DFT results

Q: What does HSE06 on r²SCAN geometries give for Zn_Ga at the Ga core of the 30° Shockley partial dislocation in gallium(III) arsenide (F-43m, no. 216) (Burgers vector 1/6⟨112⟩, line along ⟨110⟩, glide plane (111), core structure: glide set, with its core atoms paired along the line, one defect per 16.0 Å of line) (remark: not checked against measurements)?
A: The most stable charge state (at the core, Fermi level at mid-gap) is 1 e and the most stable charge state (in the bulk, Fermi level at mid-gap) is -1 e.

Q: What does DD-PBE0 give for substitutional F on the O site in amorphous In-Zn-O (In:Zn = 1:5) (at an O site with original bond lengths of 2.02, 2.04 and 2.05 Å (Zn–O) and 2.30 Å (In–O)) (remark: a learned potential made the glass; not checked against measurements; one site in one model; the ion has left its site, so it's more like an interstitial near a neutral vacancy)?
A: The transition level below conduction band (+1/-1) is -0.41 eV.

Task: estimate the PBEsol at r²SCAN's lattice result for the F-C pair (F_i–C_i) in elemental silicon (charge 0, Cs symmetry, local vibrational mode: the 2nd highest of 3).
Answer: harmonic wavenumber (64-site cell, one k-point) 841 cm-1

Q: What does ωB97M-V//ωB97X-D3(BJ) give for gaseous FeCpCl(CO)2 (name: dicarbonylchloro(cyclopentadienyl)iron)?
A: The Fe 3d share of the orbital emptied by vertical ionization is 74 %, the Cl 3p share of the orbital emptied by vertical ionization is 13 %, the C 2p share of the orbital emptied by vertical ionization is 9 % and the root-mean-square radius of the orbital emptied by vertical ionization is 1.4 Å.

Task: estimate the transition-state theory on rev-vdW-DF2//r²SCAN+rVV10 result for the reaction [C7H5O]* + HfCp(NMe2)3 → NMe2* + [C7H5O]Hf(C5H5)(NMe2)2* (HfCp(NMe2)3 = (cyclopentadienyl)tris(dimethylamido)hafnium) at a full inhibitor layer of benzaldehyde (bound by benzaldehyde → C7H5O* + ½ H2; 2.0 per nm²) on clean (110) facet of W (1.48 nm² slab cell, gas phase at 10 Pa) (remark: not checked against measurements; with estimated vibrations).
Answer: log10 of the rate constant of the reaction from the adsorbed state in s⁻¹ (250 °C) -7.9

Task: estimate the PBEsol ΔSCF on r²SCAN+rVV10 geometries result for an Al atom (in C3H8AlO2; bonded to 2 O, and to 3 O of the surface) of the adsorbed product of the step O-AlMe(OiPr)* + H2O → O-Al(OH)(OiPr)* + CH4 (earlier: AlMe2(OiPr) monomer binds at O-H and loses Me as CH4) on surface-hydroxylated (0001) α-Al2O3 (areal density of bridging OH = 15.3 nm⁻²) (at a coverage of 0.73/nm²) (remark: its lab check passed, but had no case like this; its calibration, in a metal, may not carry over; the product may have lower forms).
Answer: core-level Al 2p3/2 binding energy (from the vacuum level of the adsorbate-free surface, calibrated to one measured line) 77.54 eV

Task: estimate the DD-RSH-CAM result for Sb on Y's site in rhombohedral YOF (R-3m).
Answer: distance from the Sb atom to its nearest neighbour, O (charge +2) 1.89 Å, displacement of the Sb atom from the lattice site (charge +2) 0.26 Å, distance from the Sb atom to its nearest neighbour, O (charge 0) 1.98 Å and displacement of the Sb atom from the lattice site (charge 0) 0.24 Å

Q: What does RPBE//rev-vdW-DF2 give for the (111) surface of titanium monosilicide (Pnma, no. 62) (outer planes as cut: Si/Si/Ti/Si at depths of 0.0/0.3/1.0/1.1 Å, axes: 6.5 × 3.6 × 5.0 Å) (remark: not checked against measurements)?
A: The surface energy (at mid-range chemical potentials) is 1.63 J/m².

Task: estimate the PBEsol result for Lu3Pt4 (R-3) (r2SCAN structure).
Answer: ballistic conductance per area (across the (0001) plane) 0.325 ×10¹⁵ S/m², ballistic conductance per area (across the (10-10) plane) 0.295 ×10¹⁵ S/m², ballistic conductance per area (across the (11-20) plane) 0.296 ×10¹⁵ S/m² and ballistic conductance per area (across the (10-11) plane) 0.322 ×10¹⁵ S/m²

Task: estimate the ωB97M-V//ωB97X-D3(BJ) result for the gas-phase ligand exchange Ru(CH3)Cp(CO)2 + SiH2Cl2 → RuCpCl(CO)2 + SiH2ClCH3.
Answer: Eckart tunneling factor at the highest transition state (100 °C) 1, Eckart tunneling factor at the highest transition state (200 °C) 1, Eckart tunneling factor at the highest transition state (300 °C) 1 and Eckart tunneling factor at the highest transition state (400 °C) 1

Q: What does B2GP-PLYP-D3(BJ)//ωB97X-D3(BJ) give for gaseous ClO⁺ (triplet, cation of: chlorine monoxide) (remark: the singlet is spin-contaminated, so the true gap is probably about twice this)?
A: The electronic energy of the singlet relative to the triplet is 0.41 eV.

Task: estimate the LAK on r²SCAN geometries result for an O atom (bonded to 3 Ga at 1.87 to 1.94 Å) in amorphous indium-gallium oxide (1:1 In:Ga) (defect-free, melt-quenched sample 4) (remark: such values missed their lab check; a learned potential made the glass).
Answer: quadrupole coupling C_Q of ¹⁷O 5.54 MHz